When the Si-N bond-breaking reaction in wet etching of silicon nitride by aqueous F⁻ (cluster model SiF3-NHSiH3) (3 additional explicit H₂O, etchant at 1 mol L⁻¹, associative reaction path) is calculated with ωB97M-V/C-PCM//B3LYP-D4 (remark: this method missed its lab check; in ωB97M-V/SMD it lies below a neighboring minimum, so is no barrier from that side; the vibrations don't confirm a saddle), the Gibbs energy of the first transition state relative to the separated reactants (Si-F forms, 25 °C) is 23.9 kJ/mol.
When the Ge-Ge bond oxidation by aqueous H2O2 in wet etching of germanium (modeled as a Ge(GeH3)2F-GeH3 cluster) (3 more waters included explicitly, 1 mol dm⁻³ etchant, oxidation proceeds stepwise) is calculated with ωB97M-V/SMD//B3LYP-D4 (remark: this method missed its lab check; in ωB97M-V/SMD it lies below a neighboring minimum, so is no barrier from that side), the Gibbs energy of the first transition state relative to the separated reactants (Ge-O forms and 2 H transfers, 25 °C) is 77.0 kJ/mol.
When the aqueous cleavage of the Si-N bond of Si(NH2)2-NH in the ring Si(NH2)2NH(SiH2NH)2 (a cluster model of silicon nitride) by F⁻ (3 further explicit waters, etchant at 1 mol/L, associative path) is calculated with LC-ωPBE-D3(BJ)/SMD//B3LYP-D4 (remark: this method missed its lab check; in ωB97M-V/SMD it lies below a neighboring minimum, so is no barrier from that side), the Gibbs energy of the first transition state relative to the separated reactants (Si-F forms, 25 °C) is 55.9 kJ/mol.
We ran PBE0-D3(BJ)/SMD//B3LYP-D4 on the aqueous cleavage of the Si-O bond of Si(OSiH3)2(OH)-OSiH3 (a cluster model of SiO2) by water (helped by NH4⁺) (3 additional explicit H₂O, etchant at 1 mol L⁻¹, associative reaction path) (remark: this method missed its lab check; in ωB97M-V/SMD it lies below a neighboring minimum, so is no barrier from that side) and found that its Gibbs energy of the first transition state relative to the separated reactants (Si-O forms and 2 H transfers, 25 °C) is 81.3 kJ/mol, its Gibbs energy of the second transition state relative to the separated reactants (H transfer, 25 °C) is 78.0 kJ/mol and its Gibbs energy of the third transition state relative to the separated reactants (Si-O breaks, 25 °C) is 80.0 kJ/mol.
We ran ωB97M-V/SMD//B3LYP-D4 on Si–O bond cleavage by aqueous F⁻ in SiF3-OGe(OH)3 (a cluster model of SiGe oxide) (3 additional explicit H₂O, etchant at 1 mol L⁻¹, associative reaction path) (remark: this method missed its lab check; no saddle was found, so a constrained structure stands in for it; in ωB97M-V/SMD it lies below a neighboring minimum, so is no barrier from that side) and found that its Gibbs energy of the first transition state relative to the separated reactants (Si-F forms, 25 °C) is 12.7 kJ/mol.
When the Ti–O cleavage reaction Ti(OH)3–OSi(OH)3 + HF + H3O⁺ in water (titanium silicate cluster model) (route starting with metal binding of the new group, in 1 M pre-associated etchant with 3 extra explicit solvent waters) is calculated with r2SCAN-D4/SMD//B3LYP-D4 (remark: this method missed its lab check; in ωB97M-V/SMD it lies below a neighboring minimum, so is no barrier from that side; includes the metal's uptake of water; the metal may hold too few waters; forms with a further bridge, which can be much lower, were left out), the Gibbs energy of the first transition state relative to the separated reactants (Ti-F forms and H transfer, 25 °C) is -14.0 kJ/mol.
When the aqueous cleavage of the Si-H bond of Si(OH)-H on an edge of a ten-atom cage cut from silicon and capped with H, as on a (100) face (a cluster model of silicon) by water (3 further explicit waters, in pure water, associative path) is calculated with ωB97M-V/C-PCM//B3LYP-D4 (remark: this method missed its lab check; in ωB97M-V/SMD it lies below a neighboring minimum, so is no barrier from that side), the Gibbs energy of the first transition state relative to the separated reactants (Si-O forms and 2 H transfers, 25 °C) is 91.5 kJ/mol.
We ran LC-ωPBE-D3(BJ)/SMD//B3LYP-D4 on the aqueous cleavage of the Si-C bond of Si(OH)3-CH2Cl (a cluster model of a low-k film, as made or after a plasma) by water (in neat water with 3 additional explicit waters, associative route) (remark: this method missed its lab check; in ωB97M-V/SMD it lies below a neighboring minimum, so is no barrier from that side) and found that its Gibbs energy of the first transition state relative to the separated reactants (Si-O forms, 25 °C) is 57.8 kJ/mol.
We ran ωB97M-V/C-PCM//B3LYP-D4 on aqueous-phase Si–O bond scission by HF in the Si model cluster SiH2(SiH3)-OH (3 additional explicit H₂O, etchant at 1 mol L⁻¹, associative reaction path) (remark: this method missed its lab check; in ωB97M-V/SMD it lies below a neighboring minimum, so is no barrier from that side) and found that its Gibbs energy of the first transition state relative to the separated reactants (Si-F forms and 2 H transfers, 25 °C) is 63.0 kJ/mol and its Gibbs energy of the second transition state relative to the separated reactants (2 H transfers, 25 °C) is 61.3 kJ/mol.
We ran ωB97M-V/C-PCM//B3LYP-D4 on the aqueous cleavage of the Si-Si bond of SiH2-SiH2 in the ring SiH2(SiH2)5 (a cluster model of amorphous silicon) by water (3 further explicit waters, in pure water, associative path) (remark: this method missed its lab check; in ωB97M-V/SMD it lies below a neighboring minimum, so is no barrier from that side) and found that its Gibbs energy of the first transition state relative to the separated reactants (Si-O forms and 2 H transfers, 25 °C) is 126.4 kJ/mol and its Gibbs energy of the third transition state relative to the separated reactants (2 H transfers, 25 °C) is 117.4 kJ/mol.
When the cleavage of the Ge–Ge bond in the Ge cluster model GeH(GeH3)F-GeH3 by aqueous OH⁻ (3 additional explicit H₂O, etchant at 1 mol L⁻¹, associative reaction path) is calculated with LC-ωPBE-D3(BJ)/SMD//B3LYP-D4 (remark: this method missed its lab check; no saddle was found, so a constrained structure stands in for it), the Gibbs energy of the first transition state relative to the separated reactants (Ge-O forms, 25 °C) is 30.2 kJ/mol and the Gibbs energy of the second transition state relative to the separated reactants (Ge-Ge breaks, 25 °C) is 82.5 kJ/mol.
We ran LC-ωPBE-D3(BJ)/SMD//B3LYP-D4 on the aqueous cleavage of the Si-O bond of Si(CH3)2(OSi(CH3)3)-OSi(CH3)3 by OH⁻ (3 additional explicit H₂O, etchant at 1 mol L⁻¹, associative reaction path) (remark: this method missed its lab check; in ωB97M-V/SMD it lies below a neighboring minimum, so is no barrier from that side) and found that its Gibbs energy of the first transition state relative to the separated reactants (Si-O forms, 25 °C) is 88.9 kJ/mol.
We ran ωB97M-V/SMD//B3LYP-D4 on the SiF3-CH3 + H2O2 reaction in water (Si–C bond oxidation, low-k OSG cluster model) (3 more waters included explicitly, 1 mol dm⁻³ etchant, oxidation proceeds stepwise) (remark: this method missed its lab check; in ωB97M-V/SMD it lies below a neighboring minimum, so is no barrier from that side) and found that its Gibbs energy of the first transition state relative to the separated reactants (Si-O forms and H transfer, 25 °C) is 51.3 kJ/mol.
We ran ωB97M-V/C-PCM//B3LYP-D4 on the aqueous oxidation of the Si-C bond of SiF3-CH3 (a cluster model of a low-k organosilicate) by HO2⁻ (3 further explicit waters, etchant at 1 mol/L, multistep oxidation) (remark: this method missed its lab check; no saddle was found, so a constrained structure stands in for it; in ωB97M-V/SMD it lies below a neighboring minimum, so is no barrier from that side; a structure keeps a stray imaginary mode) and found that its Gibbs energy of the first transition state relative to the separated reactants (Si-O forms, 25 °C) is 25.1 kJ/mol.
We ran LC-ωPBE-D3(BJ)/SMD//B3LYP-D4 on the aqueous cleavage of the Si-H bond of Si(OSiH3)3-H (a cluster model of silicon's native oxide) by water (helped by H3PO4) (3 additional explicit H₂O, etchant at 1 mol L⁻¹, associative reaction path) (remark: this method missed its lab check; in ωB97M-V/SMD it lies below a neighboring minimum, so is no barrier from that side) and found that its Gibbs energy of the first transition state relative to the separated reactants (Si-O forms, 25 °C) is 69.1 kJ/mol.
We ran ωB97M-V/SMD//B3LYP-D4 on the Si(NH2)3-NHSiF3 + H3O⁺ acid hydrolysis reaction in water (Si–N cleavage, silicon nitride cluster model) (3 additional explicit H₂O, etchant at 1 mol L⁻¹, associative reaction path) (remark: this method missed its lab check; the vibrations don't confirm a saddle) and found that its Gibbs energy of the first transition state relative to the separated reactants (Si-O forms, 25 °C) is 4.6 kJ/mol.